First-principles data

formula, symmetry, method, theoretical minimum direct band gap [eV], theoretical fundamental gap including spin–orbit effects [eV], experiment
LiCd2(SeO3)2(OH), P21/c, HSE06, 5.15, 5.12, -
delafossite YCuO2, R-3m, HSE06, 4.01, 3.89, YCuO2 (phase not stated): optical gap = 3.5 eV